Computed values

At the vdW-DF3-opt1 level, K2AgSb in Cmcm, orthorhombic shows a calculated Eg of 1.2 eV.